DFT results

According to HLE16, Ba2HfS4 [I4/mmm] has an onset of strong absorption (10 per μm) of 2.421 eV, a reflectance at 589 nm of 24.10 %, a refractive index at 589 nm of 2.921, an extinction coefficient at 589 nm of 0.135, a refractive index at 193 nm of 2.073 and an extinction coefficient at 193 nm of 1.688.
At the rMGGAC level, LiBa₂NS [P4/mmm] (remark: doubtful: so small a gap may close between the k-points) shows an onset of strong absorption (10 per μm) of 2.571 eV, a reflectance at 589 nm of 17.65 %, a refractive index at 589 nm of 2.393, an extinction coefficient at 589 nm of 0.332, a refractive index at 193 nm of 2.061 and an extinction coefficient at 193 nm of 1.163.
At the TASK level, CsRbHgTe [F4̄3m] shows an onset of strong absorption (10 per μm) of 3.405 eV, a reflectance at 589 nm of 13.23 %, a refractive index at 589 nm of 2.144, an extinction coefficient at 589 nm of 0.000, a refractive index at 193 nm of 2.034 and an extinction coefficient at 193 nm of 0.388.
At the HSE level, CsNaMgSe₂ [I4̄m2] shows an onset of strong absorption (10 per μm) of 4.232 eV, a reflectance at 589 nm of 12.15 %, a refractive index at 589 nm of 2.070, an extinction coefficient at 589 nm of 0.000, a refractive index at 193 nm of 2.127 and an extinction coefficient at 193 nm of 1.289.
At the r²SCAN level, Cs₂HgTe₂ [I4/mmm] shows an onset of strong absorption (10 per μm) of 3.103 eV, a reflectance at 589 nm of 14.44 %, a refractive index at 589 nm of 2.226, an extinction coefficient at 589 nm of 0.003, a refractive index at 193 nm of 1.670 and an extinction coefficient at 193 nm of 1.228.
At the HSE12s level, SrAg2Se2 [I4/mmm] shows an onset of strong absorption (10 per μm) of 2.301 eV, a reflectance at 589 nm of 28.76 %, a refractive index at 589 nm of 3.274, an extinction coefficient at 589 nm of 0.340, a refractive index at 193 nm of 2.189 and an extinction coefficient at 193 nm of 1.694.
According to HSE, LiRbHgTe [F4̄3m] has an onset of strong absorption (10 per μm) of 2.534 eV, a reflectance at 589 nm of 27.63 %, a refractive index at 589 nm of 3.215, an extinction coefficient at 589 nm of 0.069, a refractive index at 193 nm of 1.785 and an extinction coefficient at 193 nm of 1.553.
At the GGA-PBEsol level, ScRbO2 [R-3m] shows an onset of strong absorption (10 per μm) of 4.220 eV, a reflectance at 589 nm of 13.31 %, a refractive index at 589 nm of 2.148, an extinction coefficient at 589 nm of 0.000, a refractive index at 193 nm of 2.327 and an extinction coefficient at 193 nm of 0.552.
According to HSE, Sr₃Lu₂O₅Te [P4/mmm] has an onset of strong absorption (10 per μm) of 4.307 eV, a reflectance at 589 nm of 12.97 %, a refractive index at 589 nm of 2.126, an extinction coefficient at 589 nm of 0.000, a refractive index at 193 nm of 2.176 and an extinction coefficient at 193 nm of 1.182.
At the r²SCAN level, RbLi₂CuSe₂ [I4mm] shows an onset of strong absorption (10 per μm) of 3.494 eV, a reflectance at 589 nm of 14.40 %, a refractive index at 589 nm of 2.223, an extinction coefficient at 589 nm of 0.000, a refractive index at 193 nm of 1.582 and an extinction coefficient at 193 nm of 1.445.
According to HSE, SrHgF₄ [P4/mmm] (fixed CaHgF₄ cell) has an onset of strong absorption (10 per μm) of 6.295 eV, a reflectance at 589 nm of 4.627 %, a refractive index at 589 nm of 1.548, an extinction coefficient at 589 nm of 0.000, a refractive index at 193 nm of 1.775 and an extinction coefficient at 193 nm of 0.172.
At the mBEEF level, K₂TiTeO₆ [Fm3̄m] shows an onset of strong absorption (10 per μm) of 3.102 eV, a reflectance at 589 nm of 17.07 %, a refractive index at 589 nm of 2.408, an extinction coefficient at 589 nm of 0.001, a refractive index at 193 nm of 1.574 and an extinction coefficient at 193 nm of 0.476.
According to DFT-LDA, TlSb₂O₄Br [P4/mmm] has an onset of strong absorption (10 per μm) of 2.206 eV, a reflectance at 589 nm of 29.64 %, a refractive index at 589 nm of 3.372, an extinction coefficient at 589 nm of 0.236, a refractive index at 193 nm of 1.391 and an extinction coefficient at 193 nm of 1.617.
At the HSE level, YSbO₂F₂ [P4̄m2] shows an onset of strong absorption (10 per μm) of 4.248 eV, a reflectance at 589 nm of 13.83 %, a refractive index at 589 nm of 2.184, an extinction coefficient at 589 nm of 0.000, a refractive index at 193 nm of 1.909 and an extinction coefficient at 193 nm of 0.526.
At the r²SCAN level, 1T-SnSe₂ [P3̄m1] shows an onset of strong absorption (10 per μm) of 1.788 eV, a reflectance at 589 nm of 33.25 %, a refractive index at 589 nm of 3.596, an extinction coefficient at 589 nm of 0.652, a refractive index at 193 nm of 1.501 and an extinction coefficient at 193 nm of 2.727. When it is measured, the refractive index is 2.88 (at 589 nm, least principal value).
According to HSEsol, Rb₂NaScCl₆ [Fm3̄m] (fixed Rb₂NaAlCl₆ cell) has an onset of strong absorption (10 per μm) of 5.836 eV, a reflectance at 589 nm of 7.114 %, a refractive index at 589 nm of 1.728, an extinction coefficient at 589 nm of 0.000, a refractive index at 193 nm of 1.768 and an extinction coefficient at 193 nm of 0.798.
At the M11-L level, Sr₃Sc₂O₅Te [P4/mmm] shows an onset of strong absorption (10 per μm) of 4.130 eV, a reflectance at 589 nm of 14.42 %, a refractive index at 589 nm of 2.224, an extinction coefficient at 589 nm of 0.000, a refractive index at 193 nm of 2.428 and an extinction coefficient at 193 nm of 1.686.
According to GAM, NaCuAl2O4 [R-3m] (2 + 2 superlattice) has an onset of strong absorption (10 per μm) of 3.011 eV, a reflectance at 589 nm of 13.13 %, a refractive index at 589 nm of 2.131, an extinction coefficient at 589 nm of 0.092, a refractive index at 193 nm of 1.858 and an extinction coefficient at 193 nm of 0.456.
At the evGW0@r²SCAN level, NaIO3 [Pmn21] shows an onset of strong absorption (10 per μm) of 4.242 eV, a reflectance at 589 nm of 10.49 %, a refractive index at 589 nm of 1.958, an extinction coefficient at 589 nm of 0.000, a refractive index at 193 nm of 1.972 and an extinction coefficient at 193 nm of 0.933. In experiments on NaIO3 (orthorhombic, Pnma), the refractive index is 1.58 (at 589 nm, least principal value).
At the DD-r²SCANH level, Pb₆SiO₈ [F4̄3m] shows an onset of strong absorption (10 per μm) of 4.606 eV, a reflectance at 589 nm of 13.04 %, a refractive index at 589 nm of 2.130, an extinction coefficient at 589 nm of 0.000, a refractive index at 193 nm of 2.434 and an extinction coefficient at 193 nm of 1.817.
At the HSE03 level, Ba₂AuInO₄ [P4/mmm] shows an onset of strong absorption (10 per μm) of 4.400 eV, a reflectance at 589 nm of 12.99 %, a refractive index at 589 nm of 2.127, an extinction coefficient at 589 nm of 0.000, a refractive index at 193 nm of 2.193 and an extinction coefficient at 193 nm of 0.843.
At the DD-r²SCANH level, BiVO₄ [C2] shows an onset of strong absorption (10 per μm) of 5.767 eV, a reflectance at 589 nm of 12.14 %, a refractive index at 589 nm of 2.069, an extinction coefficient at 589 nm of 0.000, a refractive index at 193 nm of 2.777 and an extinction coefficient at 193 nm of 1.039. Experimentally, BiVO4 (phase not stated) has a refractive index of 2.45 (single crystal, at 670 nm, mean refractive index).
At the mBJ level, Mg4HgZnO6 [P-3m1] shows an onset of strong absorption (10 per μm) of 3.147 eV, a reflectance at 589 nm of 10.85 %, a refractive index at 589 nm of 1.982, an extinction coefficient at 589 nm of 0.012, a refractive index at 193 nm of 1.910 and an extinction coefficient at 193 nm of 0.411.
According to GGA-PBEsol, delafossite YCuO₂ [R3̄m] has an onset of strong absorption (10 per μm) of 2.844 eV, a reflectance at 589 nm of 18.82 %, a refractive index at 589 nm of 2.532, an extinction coefficient at 589 nm of 0.000, a refractive index at 193 nm of 1.787 and an extinction coefficient at 193 nm of 0.734.
At the r²SCAN+D4 level, GaSb₂O₄Br [P4/mmm] shows an onset of strong absorption (10 per μm) of 3.281 eV, a reflectance at 589 nm of 20.80 %, a refractive index at 589 nm of 2.676, an extinction coefficient at 589 nm of 0.020, a refractive index at 193 nm of 1.740 and an extinction coefficient at 193 nm of 2.196.
According to GW (G0W0 from PBE), YSeCl [F4̄3m] (fixed LaSeCl cell) has an onset of strong absorption (10 per μm) of 4.329 eV, a reflectance at 589 nm of 15.34 %, a refractive index at 589 nm of 2.288, an extinction coefficient at 589 nm of 0.000, a refractive index at 193 nm of 1.727 and an extinction coefficient at 193 nm of 1.960.
At the r²SCAN+rVV10 level, CsRbMgSe₂ [I4̄m2] shows an onset of strong absorption (10 per μm) of 2.770 eV, a reflectance at 589 nm of 17.39 %, a refractive index at 589 nm of 2.427, an extinction coefficient at 589 nm of 0.094, a refractive index at 193 nm of 1.410 and an extinction coefficient at 193 nm of 1.162.
At the GGA-PBEsol level, LiNbO₃ [P4mm] shows an onset of strong absorption (10 per μm) of 3.688 eV, a reflectance at 589 nm of 16.93 %, a refractive index at 589 nm of 2.398, an extinction coefficient at 589 nm of 0.000, a refractive index at 193 nm of 1.193 and an extinction coefficient at 193 nm of 1.187. Measurements on LiNbO3 (R3c) find a refractive index of 2.272 (single crystal, at 700 nm).
At the SCAN level, AgNbO₃ [P4mm] shows an onset of strong absorption (10 per μm) of 2.945 eV, a reflectance at 589 nm of 22.72 %, a refractive index at 589 nm of 2.817, an extinction coefficient at 589 nm of 0.100, a refractive index at 193 nm of 1.627 and an extinction coefficient at 193 nm of 1.520.
At the r²SCAN level, KInF2Cl2 [P4/mmm] shows an onset of strong absorption (10 per μm) of 5.415 eV, a reflectance at 589 nm of 5.463 %, a refractive index at 589 nm of 1.610, an extinction coefficient at 589 nm of 0.000, a refractive index at 193 nm of 1.814 and an extinction coefficient at 193 nm of 0.325.
At the GGA-PBEsol level, NaAgGa₂O₄ [R3̄m] (superlattice with a 2 + 2 repeat) shows an onset of strong absorption (10 per μm) of 2.898 eV, a reflectance at 589 nm of 18.68 %, a refractive index at 589 nm of 2.514, an extinction coefficient at 589 nm of 0.133, a refractive index at 193 nm of 1.616 and an extinction coefficient at 193 nm of 0.574.
According to HSE, KSrSb [P4/nmm] has an onset of strong absorption (10 per μm) of 2.395 eV, a reflectance at 589 nm of 25.49 %, a refractive index at 589 nm of 3.030, an extinction coefficient at 589 nm of 0.158, a refractive index at 193 nm of 0.742 and an extinction coefficient at 193 nm of 1.350.